Computed values

With MS2, we obtain for Sc4AlInN6 (Cmmm) a hole conductivity effective mass (directional harmonic mean) of 0.483 m_0.
With GW (G0W0@r²SCAN), we obtain for triclinic CaGe2O5 a median ħω of optical transitions of 12.37 eV.
Calculations on hexagonal AgCuZr (P-6m2, #187) with SG4 yield a density of states within about 0.4 eV of the Fermi energy of 0.657 states/eV per atom.
Calculations on a neutral As vacancy in Sc4BiAsSe2 (P2/m) (32-atom cell, from the pure elements) with HSE06 hybrid DFT (remark: doubtful: it includes the strain energy of another functional's geometry) yield an E_form of 4.1 eV.
Calculations on tetragonal GeRuSi(001) surface (P4/nmm, #129) (16.1 Å film) with r²SCAN+SOC yield a work function of 4.8 eV.
With DFT (PBEsol), we obtain for the neutral O interstitial in tetragonal AuPd2Sn (P4/mmm, #123) (32-atom cell) a density of states within about 0.4 eV of the Fermi energy of 0.405 states/eV per atom.
With PBEsol+SOC, we obtain for Ge-site As in spinel GeNi2O4 (1 in 4) a total magnetic moment per cell of 15.02 μB, a highest spin moment of any atom of 1.503 μB and a max. abs. orbital moment on a single atom of 0.145 μB.
Calculations on Ni-site As in tetragonal GeNiPd (P4/nmm, #129) (1 in 8) with N12 (remark: doubtful: it includes the strain energy of another functional's geometry) yield a ΔE_sub of 3.0 eV.
With DFT (PBEsol), we obtain for monoclinic C4MoTi3 (C2/m, #12) a lowest optical-branch frequency at the BZ center (negative for an imaginary mode) of 191.6 cm^-1.
With WC, we obtain for Pt substituting for Co (site 10 of 10) in Co5Cu2 (P3m1) (10% Pt) a density of states within about 0.4 eV of the Fermi energy of 0.809 states/eV per atom, a spin polarisation of the electronic states near the Fermi level of -43.88 %, a total magnetic moment per cell of 14.14 μB and a highest spin moment of any atom of 1.652 μB.
With SG4, we obtain for an ultrathin sheet of triclinic AsS2Tl (P-1, #2) (1 layer) a CBM effective mass of 0.84 m_0.
With SevenNet-0 (machine-learned potential), we obtain for Al-site Ga (site 1 of 2) in monoclinic Al4TaTi3 (C2/m, #12) (1 in 16) a ΔE_sub of -0.1 eV.
Calculations on tetragonal Co2PdSc3(110) surface (P4/mmm, #123) (6.7 Å film) with r2SCAN meta-GGA yield a surface energy per unit area of 1.7 J/m^2.
With optB88-vdW, we obtain for triclinic Ge7SSbSe6Te (P1, #1) (far pair) a calculated largest eigenvalue gap in the neighborhood of the Fermi level of 0.433 eV and a calculated electronic gap between occupied and empty levels of 0.000 eV.
Calculations on Ir-site Fe (site 5 of 5) in orthorhombic Ir7Nb5 (Pmm2, #25) (1 in 14) with r2SCAN meta-GGA yield a density of states within about 0.4 eV of the Fermi energy of 0.790 states/eV per atom, a spin polarisation of the electronic states near the Fermi level of -1.57 %, a total magnetic moment per cell of 2.698 μB and a highest spin moment of any atom of 2.839 μB.
With PET-OMat-S (machine-learned potential), we obtain for a neutral Cs-on-K antisite in CsK2ScP2O8 (P-3m1) (28-atom cell, from the pure elements) an E_form of 0.6 eV.
With DFT (PBEsol), we obtain for hexagonal FePt3(0001) surface (P6_3/mmc, #194) (8.9 Å film) (remark: doubtful) a density of states within about 0.2 eV of the Fermi energy of 1.152 states/eV per atom and a spin polarisation of the electronic states near the Fermi level of -17.37 %.
Calculations on hexagonal Au2Ga2Sb (P6_3/mmc, #194) with MGGAC yield a calculated VBM–CBM gap of 0.0 eV.
With DFT-LDA, we obtain for monoclinic CrPS3Te (C2/m, #12) (remark: doubtful: it includes the strain energy of another functional's geometry) a formation energy from the elements of -0.3 eV atom⁻¹.
Calculations on the (100) surface of GdOCl (P4/nmm) (9.7 Å film) with r2SCAN meta-GGA yield an ionization potential (IP) of 5.9 eV.
With DFT (PBEsol), we obtain for Cd substituting for Al (10-fold site) in PdAl2 (Pnma) (1 in 16) a ΔE_sub of 0.4 eV.
With DFT (PBEsol), we obtain for orthorhombic MnNi5(010) surface (Cmmm, #65) (10.5 Å film) a surface energy per unit area of 2.7 J/m^2.
Calculations on Ni3PdSi4 (I4mm) with SevenNet-0 (machine-learned potential) yield a highest Γ-point phonon frequency of the simulation cell of 404.7 cm^-1.
Calculations on vanadium-site Ta (site 1 of 3) in tetragonal MoRuV6 (P4/mmm, #123) (1 in 24) with r2SCAN meta-GGA yield a ΔE_sub of 0.4 eV.